DFT results

| Compound | System | Method | Remark | Result |
|---|---|---|---|---|
| cubic GaSb | cobalt at an interstitial site | r2SCAN+rVV10 | - | Bader charge of the Co atom (defect charge +1) 0.35 e; Bader charge of the Co atom (defect charge 0) 0.03 e |
| the reaction CoCp2* → Co(Cp)* + (Cp)* on Co/Si-terminated CoSi(100) precovered with 10.2 H per nm² | 1.56 nm² cell | optB88-vdW//rev-vdW-DF2 | the same calculation in rev-vdW-DF2 missed its lab check on clean surfaces' barriers; includes a transfer of charge that depends on the cell, and is probably overstated; a lower path may have been missed; DFT didn't follow the whole path | activation barrier from the adsorbed reactant 1.34 eV |
| YF3 (010) surface | ligand transfer F* + AlCl(CH3)2 → Cl* + AlF(CH3)2, which hands Cl to a top Y atom (originally bonded to 8 F), 1.66 nm^2 surface supercell | r2SCAN+rVV10 | - | zero-point correction to the activation barrier (from the adsorbed state) 0.00 eV; zero-point correction to the transition-state energy (relative to the separated reactants) 0.05 eV; zero-point correction to the adsorption energy before reaction 0.06 eV; zero-point correction to the reaction energy (from the separated reactants to the separated products) 0.00 eV |
| chlorine-modified reconstructed m-HfO2(001), with O replaced by 2 Cl (0.9 per 100 Å²) | recoil ejection of HfCl from the surface, 1.06 nm² cell, 0 K, initial velocity along the outward normal given to the whole HfCl unit, which is anchored by 4 Hf-O bonds and whose Hf sits 1.77 Å below the top atom | HSE06 on r2SCAN geometries | not checked against measurements | frozen-atom removal energy (to take neutral HfCl far away with every atom frozen) 18.58 eV |
| Pt(111)/wz-AlN(0001)/Pt(111) heterostructure under short-circuit conditions | 8 cation planes thick, fcc Pt strained to fit the film, abrupt single-domain model, with 1/3 N removed for each outermost cation at its top interface, polarized toward the top interface | TASK on r2SCAN+rVV10 geometries | the same calculation in HSE06 missed its lab check; an electrode reconstructed | electron barrier (interface that the polarization points away from) 4.31 eV; electron barrier (interface that the polarization points toward) 1.96 eV; hole barrier (interface that the polarization points away from) 1.63 eV; hole barrier (interface that the polarization points toward) 3.99 eV |
| Ru(CH2CHCH2)2 + O → Ru(CH2CHCH2)(CH2CHCH) + OH reaction with all species adsorbed on Ru(0001) | - | harmonic transition-state theory on r2SCAN+rVV10//rev-vdW-DF2 | the same calculation in rev-vdW-DF2 missed its lab check on barriers; a lower path, on which other bonds change too, may exist; the barrier may be far too high, as the path may not begin at the reactant's lowest pose | log10 of the forward rate constant in s⁻¹ (200 °C, per site at unit coverages) -4.9; log10 of the forward rate constant in s⁻¹ (300 °C, per site at unit coverages) -1.7; log10 of the forward rate constant in s⁻¹ (400 °C, per site at unit coverages) 0.5; log10 of the backward rate constant in s⁻¹ (300 °C, per site at unit coverages) -0.3 |
| amorphous In-Ga-Zn oxide (In:Ga:Zn = 1:1:4) | In atom (bonded to 5 O; 3.56 Å from the defect) at an O vacancy (charge 0; the missing O was bonded to 4 Zn; nearest metals Zn at 1.6 Å, Zn at 1.9 Å, Zn at 1.9 Å, Zn at 3.0 Å and In at 3.6 Å) | LAK on r2SCAN geometries | such values missed their lab check, which had only other elements; a learned potential made the glass | quadrupole coupling C_Q of ¹¹⁵In 173 MHz |
| Ti–O bond cleavage in Ti(OH)F2-OTi(OH)3 (a cluster model of TiO2) by H3PO4 in aqueous solution | 3 further explicit waters, etchant at 1 mol/L, a second alternative to the lowest path found, a path on which the metal first binds the new group | ωB97M-V/C-PCM//B3LYP-D4 | this method missed its lab check; the metal has fewer neighbors than in many solids, so may react far more easily than its film; the metal may hold too few waters; ωB97M-V's barriers on metals are below measured ones; forms with a further bridge, which can be much lower, were left out | Gibbs energy barrier at 25 °C (largest rise from the reactants or any minimum reached first) 88.0 kJ/mol |
| cubic O3Y2 | yttrium-site hafnium neighboring yttrium-site germanium, charge -1, spin 1/2, on the Y site with 6 O at a mean 2.28 Å and the Y site with 6 O at a mean 2.28 Å, about C1 symmetry, nucleus: O with 3 Y at 2.18 to 2.24 Å, 2.95 Å from the atom with the most spin | r2SCAN on HSE06 geometries | - | quadrupole coupling eQVzz/h of ¹⁷O -0.95 MHz; net spin on the atom (in its Voronoi cell) 0.023 electrons |
| reaction CH3OH* → CH3* + OH* on Ir(111) precovered with 1.9 hfac per nm² | 1.61 nm² cell, hfac: hexafluoroacetylacetonate | optB88-vdW//rev-vdW-DF2 | the same calculation in rev-vdW-DF2 missed its lab check on clean surfaces' barriers | activation barrier from the adsorbed reactant 2.15 eV; energy of the transition state relative to the gas-phase reactant 1.15 eV |
| one carbon atom introduced into the amorphous Ta50Si20N30 structure | in one cell, at the highest saddle of the easiest endless path, with nearby atoms Si 1.91, Ta 2.11, Ta 2.15, Ta 2.33, Ta 2.53 Å away | DFT-r2SCAN | a learned potential made the glass; no mode is imaginary here, as the unstable one also moves the host | vibrational frequency of C in the fixed host (lowest of three modes) 180 cm⁻¹; vibrational frequency of C in the fixed host (middle of three modes) 536 cm⁻¹; vibrational frequency of C in the fixed host (highest of three modes) 627 cm⁻¹ |
| CHNH2(ads) → CHNH(ads) + H(ads) on Al-terminated NiAl(100) | - | harmonic transition-state theory on rev-vdW-DF2 | this method missed its lab check on barriers | log10 of the forward rate constant in s⁻¹ (200 °C) 5.9; log10 of the forward rate constant in s⁻¹ (300 °C) 7.2; log10 of the forward rate constant in s⁻¹ (400 °C) 8.1; log10 of the backward rate constant in s⁻¹ (300 °C, per site at unit coverages) -2.4 |